O vacancy with 2 neighboring O replaced by 2 N, near the a-HfO2/a-SiO2 interface, 1.2 Å deep in a-HfO2, measured from interface 1 by r2SCAN meta-GGA (remark: one site in one model; involves a charge at which two N have bonded as N2 or its anion; the defect moves or rebonds away from this site; a nearby site is lower; a lower state of another sort isn't counted; an unsure charge correction; the same calculation in HSE06 missed its lab check) -> defect level (+5/0) above E_V of a-HfO2 1.69 eV